Computed values

crystal  space group  method  result
Pd3 Pt1  P-6m2  DFT (r2SCAN)  absolute local spin moment on Pd including SOC 0.35 μB; absolute local spin moment on Pt including SOC 0.27 μB; net spin moment μS from a spin-orbit calculation 1.27 μB per formula unit
Ca1 F8 K2 Np1  I-4m2  r²SCAN+U  absolute local spin moment on Np including SOC 2.53 μB; net spin moment μS from a spin-orbit calculation 2.88 μB per formula unit
Ti3Au2Zn4  C2/m  DFT (r2SCAN)  absolute local spin moment on Ti including SOC 0.75 μB
F12 Fr2 Mo3 Tl1  R-3m  r²SCAN+U  absolute local spin moment on Mo including SOC 1.69 μB; net spin moment μS from a spin-orbit calculation 3.00 μB per formula unit